Computed values

rock-salt ScN in Fm-3m, neutral N vacancy, 32-atom cell, N-rich
functional: AM05
remark: doubtful: it includes the strain energy of another functional's geometry
E_form: 3.29 eV

TaW2N3 in P-62m, no. 189, (10-10) slab, film thickness 8.6 Å
functional: PET-OMat-S (machine-learned potential)
surface formation energy: 1.82 J/m2

quartz-type germanium(IV) oxide, (0001) slab, film thickness 7.6 Å
functional: r2SCAN
average nearest-neighbor distance: 1.753 angstrom
separation of the film's two opposite outermost atomic planes: 5.539 angstrom
shortest interatomic distance: 1.724 angstrom

Ga4Al2P3N3 in C222, no. 21
functional: AM05
mean atomic volume: 15.2 Å^3/atom

Pb3S2Se in I4/mmm, (110) surface, 11.9 Å film
functional: LAK
ionization potential: 4.46 eV

SnGeSTe in Cm, no. 8, (010) slab, film thickness 8.4 Å
functional: r2SCAN
ionization potential: 4.92 eV

orthorhombic zinc silicon nitride in Pna2_1, no. 33
functional: PET-MAD-S 1.6 (machine-learned potential)
mean atomic volume: 10.3 Å^3/atom

ordered Si0.5Ge2.5N4 in Pm, no. 6, neutral N vacancy (VN) (site 3 of 8), calculated in a cell of 28 atoms
functional: PBEsol
calculated largest energy gap near the Fermi level: 0.524 eV
calculated gap between the highest occupied and lowest unoccupied levels: 0.000 eV

yttrium hexaboride in Pm-3m, no. 221, C-on-B substitution (CB), 16.7% C doping
functional: PBEsol
mean density of states in a window of roughly ±0.4 eV centred on EF: 0.238 states/eV per atom

AuCrS2 in R-3m, no. 166, neutral O in an interstitial position (O_{i}), calculated in a cell of 28 atoms
functional: r2SCAN
net spin magnetization integrated over the cell: 21 μB
largest atomic spin magnetic moment: 3.050 μB

ordered PtGe0.5Si0.5 in P2_1/m, no. 11
functional: PET-OMat-S (machine-learned potential)
bulk modulus B: 154 GPa

Li2SnN2 in P-3m1, no. 164, neutral Sn vacancy (VSn), 45-site supercell, all Δμ = 0 relative to the elemental phases
functional: r2SCAN
remark: doubtful: it includes the strain energy of another functional's geometry
E_form: 7.06 eV

Hf2TiN3 in Immm, (001) surface, 14.0 Å film
functional: PBEsol
surface formation energy: 3.12 J/m2

InAlPSb in R3m, no. 160, (11-20) slab, film thickness 4.3 Å
functional: PBEsol+D3(BJ)
calculated Eg (direct): 1.850 eV

MgLa6In in Cm, neutral La interstitial, 24-atom cell
functional: PBE
maximum change in position of a host atom: 2.609 angstrom

ordered MoS0.5Se1.5 in P-6m2, no. 187, neutral antisite Se on the Mo sublattice (SeMo) (site 2 of 3), calculated in a cell of 36 atoms
functional: r2SCAN+rVV10
calculated gap between the highest occupied and lowest unoccupied levels: 0.000 eV

LiNbO3, (0001) film, about 9 Å thick
functional: HSE06@PBE
calculated Eg (direct): 6.025 eV

Ti3Ag in Pm-3m, no. 221, (111) slab, film thickness 7.0 Å
functional: SevenNet-l3i5 (machine-learned potential)
surface formation energy: 1.04 J/m2

Be3CuO4 in Amm2, F substituting for O (next to 4 Be), 1 in 16
functional: r2SCAN
net spin magnetization integrated over the cell: 3 μB
largest atomic spin magnetic moment: 0.536 μB

MoWS4 in C2/m, sheet, 1 layer
functional: r2SCAN
calculated Eg (direct): 1.912 eV
experimental value: bulk Mo0.5W0.5S2 (alloy, P63/mmc): smallest direct gap = 1.86 eV (300 K, A exciton transition energy, exciton binding not added)

LuIn3 in Pm-3m, no. 221, (111) slab, film thickness 5.2 Å
functional: LDA
remark: doubtful
mean density of states in a window of roughly ±0.2 eV centred on EF: 0.774 states/eV per atom

ordered Mg0.5Cd0.5Te in R3m, no. 160
functional: HSE06@PBE
calculated bandgap: 2.02 eV

Fe5Ni in Cmmm, no. 65
functional: EAM (force field)
VRH shear modulus G: 57.95 GPa
Hill Young's modulus EH: 157.2 GPa

GeBi2S2Te2, sheet
functional: PBEsol
remark: doubtful
ionization potential: 5.25 eV

Ge7Si in Amm2, neutral Ge vacancy (site 2 of 5), 32-atom cell, Ge-rich
functional: PBEsol
remark: doubtful
E_form: 2.29 eV

BaSrSnTiO6 in Pmmm, no. 47
functional: MACE-MPA-0 (machine-learned potential)
VRH shear modulus G: 88.21 GPa
Hill Young's modulus EH: 220.9 GPa
frequency of the highest optical mode at Γ in the computed cell: 705.4 1/cm

Ta2O5 in C2/m, N substituting for O (site 1 of 3), 5% N
functional: r2SCAN
net spin magnetization integrated over the cell: 0.999 μB

FeCo4Ni in P3m1, Ga substituting for Co (site 4 of 4), under +1% of biaxial strain in the (0001) plane, 25% Ga
functional: PBEsol
mean density of states in a window of roughly ±0.4 eV centred on EF: 1.007 states/eV per atom
spin polarization near the Fermi level: -33.06 %
net spin magnetization integrated over the cell: 7.033 μB
largest atomic spin magnetic moment: 2.325 μB

TiNbSi4 in F222
functional: PET-MAD-S 1.6 (machine-learned potential)
VRH shear modulus G: 125.8 GPa
Hill Young's modulus EH: 293.8 GPa

WGeSi in Cmcm, (001) surface, 6.9 Å film
functional: r2SCAN
E_vac − EF: 4.37 eV

MnZnS2, (110)-oriented film, ≈7-Å-thick layer, film plane {100} in the underlying cubic frame, outermost Mn exchanged for Ba
functional: HSE06
largest atomic spin magnetic moment: 4.188 μB

PtNiSe2 in R3m, no. 160, atomically thin sheet, 4 layers thick
functional: LDA
mean density of states in a window of roughly ±0.2 eV centred on EF: 0.589 states/eV per atom